ωB97X-D3(BJ) gives gaseous GeF3I⁺ (doublet, cation of: trifluoroiodogermane) a zero-point vibrational energy of 0.217 eV, a harmonic wavenumber of the lowest-frequency vibration of 70 cm⁻¹ and a max. harmonic vib. freq. of 841 cm⁻¹.